Calculated properties

Q: What does RPBE ΔSCF on r2SCAN+rVV10 geometries give for a surface Ru atom (bonded to 2 H and 9 Ru, and to N of the adsorbate; 0.2 Å above the adsorbate-free surface's top heavy atom) beside reacted Sn(NMe2)4 (split into C6H18N3Sn (on Ru) and C2H7N (with H from the slab, with no bond to the surface)) on Ru(0001) with 1 ML of H in fcc sites (coverage 0.99 per nm²) (remark: its lab check passed, but had no case like this; other products may be lower)?
A: The Ru 3d5/2 binding energy (referenced to the Fermi level, calibrated to one measured line) is 279.94 eV and the Ru 3d5/2 core-level shift with respect to the substrate line is -0.06 eV.

Q: What does r2SCAN ΔSCF on r2SCAN+rVV10 geometries give for a surface Ru atom (bonded to 6 Al and 4 Ru, and to 2 C and Ru of the adsorbate; 0.2 Å above the adsorbate-free surface's top heavy atom) beside reacted Ru(EtCp)2 (split into C14H17Ru (on Al and Ru) and H (on Ru)) on bare RuAl (110) substrate (coverage 1.00 per nm²) (remark: its lab check passed, but had no case like this; its calibration, in a metal, may not carry over; other products may be lower)?
A: The Ru 3d5/2 binding energy (referenced to the Fermi level, calibrated to one measured line) is 279.16 eV.